Calculations on the antipolar Pbca phase of HfO2 with La and W substituted on 12.5% and 6.25% of the cation sites, respectively (fully relaxed, single Hf26La4W2O64 SQS) with r2SCAN (remark: not checked against measurements) yield an energy difference from the polar Pca2_1 phase, E − E(Pca2_1) of 4.4 meV per formula unit.